Simulation summary

Formula & Space group & Method & Highest principal refractive index n$_{max}$ (450 nm) \\
\hline
AlSiCN & Pmn2$_1$ & r2SCAN with the gap of HSE06, with independent particles & 2.41 \\